DFT results

Calculations on interstitial Cl in C (Fd-3m) with DD-RSH-CAM (remark: a lower state may be missing; this method missed its lab check on levels) yield an emission linewidth at 300 K for hole capture by the -1 charge state of 0.34 eV.
With HSE06 hybrid DFT, we obtain for Hf on Be's site in wurtzite BeO (P63mc) an emission linewidth at 300 K for hole capture by the +1 charge state of 0.82 eV.
With DD-RSH-CAM, we obtain for Mg on Y's site in cubic Y2O3 (Ia-3) (on the 24d site with 6 O neighbours at a mean 2.28 Å) (remark: a charge may not be stable; this method missed its lab check on levels) an emission FWHM at 300 K for electron capture in charge state 0 of 0.74 eV.
With DD-RSH-CAM, we obtain for the point defect Niᵢ in LiNbO3-type LiTaO₃ (remark: a lower state may be missing; this method missed its lab check on levels) an emission FWHM at 300 K for electron capture in charge state +3 of 0.73 eV.
With HSE06 hybrid DFT, we obtain for Sc on Si's site in 3C-SiC (F-43m) (remark: not checked against measurements) an emission FWHM at 300 K for electron capture in charge state 0 of 0.49 eV.
Calculations on the point defect Pd(Si) in Ge1 Si3 (P-4m2, no. 115) (ordered alloy, Wyckoff position 1c coordinated by 4 Si atoms at 2.36 Å on average) with HSE06 hybrid DFT (remark: this method missed its lab check on levels) yield an emission linewidth at 300 K for hole capture by the -1 charge state of 0.21 eV.
Calculations on the point defect Coᵢ in rock-salt MgO with DD-RSH-CAM (remark: a lower state may be missing; this method missed its lab check on levels) yield an emission linewidth at 300 K for hole capture by the +1 charge state of 0.86 eV.
Calculations on the point defect Ca(Ti) in rutile (TiO₂) with DD-RSH-CAM yield an emission FWHM at 300 K for electron capture in charge state -1 of 0.79 eV.
With HSE06 hybrid DFT, we obtain for the point defect P(N) in w-AlN an emission FWHM at 300 K for electron capture in charge state +1 of 0.58 eV.
With HSE06 hybrid DFT, we obtain for Pt on B's site in h-BN (P63/mmc) an emission linewidth at 300 K for hole capture by the -1 charge state of 0.55 eV.
With HSE06 hybrid DFT, we obtain for the point defect Li(Ca) in Ca1 F2 (Fm-3m, no. 225) (remark: not checked against measurements) an emission FWHM at 300 K for electron capture in charge state 0 of 1.22 eV.
Calculations on the point defect Feᵢ in zinc-blende GeSi with HSE06 hybrid DFT (remark: a lower state may be missing; this method missed its lab check on levels) yield an emission linewidth at 300 K for hole capture by the 0 charge state of 0.20 eV.
Calculations on the point defect Mgᵢ in tetragonal ZrO₂ with DD-RSH-CAM (remark: a lower state may be missing; this method missed its lab check on levels) yield an emission linewidth at 300 K for hole capture by the +1 charge state of 0.69 eV.
Calculations on the point defect N(S) in wurtzite CdS (P6₃mc, no. 186) with HSE06 hybrid DFT (remark: not checked against measurements) yield an emission FWHM at 300 K for electron capture in charge state 0 of 0.42 eV.
Calculations on the point defect Br(O) in Hf1 O4 Zr1 (P-1, no. 2) (ordered alloy, Wyckoff 2i, site environment 1 Hf + 2 Zr + 1 O, d_avg = 2.20 Å) with DD-RSH-CAM (remark: a lower state may be missing; this method missed its lab check on levels) yield an emission linewidth at 300 K for hole capture by the 0 charge state of 0.62 eV.
Calculations on the point defect Fe(Si) in N2 O1 Si2 (Cmc2₁, no. 36) with DD-RSH-CAM (remark: this method missed its lab check on levels) yield an emission linewidth at 300 K for hole capture by the -2 charge state of 0.76 eV.
Calculations on Zn on Ga's site in GaAl7N8 (Cm) (an ordered alloy) with DD-RSH-CAM (remark: a lower state may be missing; this method missed its lab check on levels) yield an emission FWHM at 300 K for electron capture in charge state 0 of 0.61 eV.
Calculations on Sn on Nb's site in B-Nb2O5 (C2/c) with DD-RSH-CAM (remark: this method missed its lab check on levels) yield an emission FWHM at 300 K for electron capture in charge state 0 of 0.79 eV.
Calculations on the point defect Nb(Ga) in α-Ga₂O₃ with DD-RSH-CAM yield an emission linewidth at 300 K for hole capture by the +1 charge state of 0.76 eV.
With DD-RSH-CAM, we obtain for the point defect Taᵢ in zinc-blende ZnTe (remark: a lower state may be missing; this method missed its lab check on levels) an emission linewidth at 300 K for hole capture by the +1 charge state of 0.27 eV.
With HSE06 hybrid DFT, we obtain for the point defect Cr(W) in 2H-WSe₂ (remark: this method missed its lab check on levels) an emission linewidth at 300 K for hole capture by the -1 charge state of 0.18 eV.
Calculations on Si on Mo's site in 3R-MoS2 (R3m) with DD-RSH-CAM yield an emission FWHM at 300 K for electron capture in charge state -1 of 0.17 eV.
With HSE06 hybrid DFT, we obtain for the point defect Rh(Al) in sapphire (Al₂O₃) an emission linewidth at 300 K for hole capture by the -1 charge state of 0.85 eV.
With HSE06 hybrid DFT, we obtain for the point defect Taᵢ in Al7 N8 Sc1 (Cm, no. 8) (atomically ordered alloy) (remark: a lower state may be missing; this method missed its lab check on levels) an emission linewidth at 300 K for hole capture by the +2 charge state of 0.58 eV.
Calculations on a vanadium atom occupying an Al lattice site in Al7 B1 N8 (Cm, no. 8) (chemically ordered alloy, 4b site, 4 N neighbors, mean bond length 1.90 Å) with HSE06 hybrid DFT (remark: this method missed its lab check on levels) yield an emission FWHM at 300 K for electron capture in charge state +1 of 0.69 eV.
With HSE06 hybrid DFT, we obtain for the point defect Pb(Zn) in wurtzite ZnO an emission FWHM at 300 K for electron capture in charge state +2 of 0.55 eV.
With HSE06 hybrid DFT, we obtain for the point defect Moᵢ in CuAu-I GaAlAs₂ (atomically ordered alloy) (remark: a lower state may be missing; this method missed its lab check on levels) an emission FWHM at 300 K for electron capture in charge state +1 of 0.22 eV.
With HSE06 hybrid DFT, we obtain for the point defect Mo(Ga) in zinc-blende GaAs an emission linewidth at 300 K for hole capture by the 0 charge state of 0.28 eV.
Calculations on the point defect Co(In) in Al7 In1 N8 (Cm, no. 8) (atomically ordered alloy) with DD-RSH-CAM (remark: this method missed its lab check on levels) yield an emission FWHM at 300 K for electron capture in charge state 0 of 0.62 eV.
With HSE06 hybrid DFT, we obtain for Ba on Al's site in zinc-blende AlAs (F-43m) (remark: not checked against measurements) an emission linewidth at 300 K for hole capture by the -1 charge state of 0.29 eV.
With HSE06 hybrid DFT, we obtain for the point defect Al(Ge) in rutile GeO₂ (remark: not checked against measurements) an emission FWHM at 300 K for electron capture in charge state 0 of 0.73 eV.
Calculations on a vanadium atom occupying a Ga lattice site in α-GaN with HSE06 hybrid DFT (remark: this method missed its lab check on levels) yield an emission linewidth at 300 K for hole capture by the 0 charge state of 0.56 eV.